Calculated properties

Compound  Symmetry  Functional  Remark  Result
AuY$_{5}$Te$_{4}$  I4/m, #87  Boltzmann equation in r2SCAN  without scattering by electrons; metallic, and in good metals electrons carry most of the heat; the lattice part leaves out scattering by electrons, so may be too high  κ$_{ph}$ anisotropy ratio (max/min, 300 K, r2SCAN-BTE) 1.81; smallest principal value of the lattice thermal conductivity tensor at 300 K from the Boltzmann transport equation with r²SCAN 6.29 W/m-K; κ$_{l}$,avg at T = 300 K (r²SCAN) 8 W/m-K
ordered Sn$_{0.875}$Ge$_{0.125}$O$_{2}$  Immm, #71  Boltzmann equation in r2SCAN  -  κ$_{ph}$ anisotropy ratio (max/min, 300 K, r2SCAN-BTE) 1.19; smallest principal value of the lattice thermal conductivity tensor at 300 K from the Boltzmann transport equation with r²SCAN 24.39 W/m-K; ⟨Γ/ω⟩ (phonon BTE, r2SCAN, 300 K) 0.90 %; average lattice thermal conductivity at 300 K from the Boltzmann transport equation with r2SCAN 26.22 W/m-K
HgIn2GeAs4  I-42m, #121  Boltzmann equation in r2SCAN+rVV10  without scattering by electrons; metallic, and in good metals electrons carry most of the heat; the lattice part leaves out scattering by electrons, so may be too high  κ$_{ph}$ anisotropy ratio (max/min, 300 K, r2SCAN-BTE) 1.05; smallest principal value of the lattice thermal conductivity tensor at 300 K from the Boltzmann transport equation with r²SCAN 3.31 W/m-K; average lattice thermal conductivity at 300 K from the Boltzmann transport equation with r2SCAN 3.41 W/m-K; mean phonon thermal conductivity κ$_{ph}$ at 300 K and 20 nm grain size calculated using r2SCAN with van der Waals corrections 1.17 W/m-K
NiMgGe$_{2}$O$_{6}$  C2/c, #15  Boltzmann equation in r2SCAN  without scattering by spins  κ$_{ph}$ anisotropy ratio (max/min, 300 K, r2SCAN-BTE) 1.70; smallest principal value of the lattice thermal conductivity tensor at 300 K from the Boltzmann transport equation with r²SCAN 10.62 W/m-K; average lattice thermal conductivity at 300 K from the Boltzmann transport equation with r2SCAN 13.12 W/m-K; mean phonon thermal conductivity κ$_{ph}$ at 300 K and 50 nm grain size calculated with the r2SCAN functional 5.8 W/m-K
Tl$_{5}$LiO$_{8}$  F$\bar{4}$3m, #216  Boltzmann equation in r2SCAN  without scattering by electrons  κ$_{ph}$ anisotropy ratio (max/min, 300 K, r2SCAN-BTE) 1.00; smallest principal value of the lattice thermal conductivity tensor at 300 K from the Boltzmann transport equation with r²SCAN 3.12 W/m-K; κ$_{l}$,avg at T = 300 K (r²SCAN) 3.12 W/m-K
LiMnPO$_{5}$H  P$\bar{1}$, #2  Boltzmann equation in r2SCAN  without scattering by spins  κ$_{ph}$ anisotropy ratio (max/min, 300 K, r2SCAN-BTE) 1.53; smallest principal value of the lattice thermal conductivity tensor at 300 K from the Boltzmann transport equation with r²SCAN 4.35 W/m-K; κ$_{l}$,avg at T = 300 K (r²SCAN) 5.36 W/m-K
ZnMg$_{2}$Te$_{3}$  Cc, #9  Boltzmann equation in r2SCAN+rVV10  -  κ$_{ph}$ anisotropy ratio (max/min, 300 K, r2SCAN-BTE) 1.14; smallest principal value of the lattice thermal conductivity tensor at 300 K from the Boltzmann transport equation with r²SCAN 9.39 W/m-K; ⟨Γ/ω⟩ (phonon BTE, r2SCAN, 300 K) 0.94 %; average lattice thermal conductivity at 300 K from the Boltzmann transport equation with r2SCAN 9.97 W/m-K
CrLaSe$_{3}$  Pnma, #62  Boltzmann equation in r2SCAN  without scattering by spins  κ$_{ph}$ anisotropy ratio (max/min, 300 K, r2SCAN-BTE) 2.14; smallest principal value of the lattice thermal conductivity tensor at 300 K from the Boltzmann transport equation with r²SCAN 2.23 W/m-K; average lattice thermal conductivity at 300 K from the Boltzmann transport equation with r2SCAN 3.10 W/m-K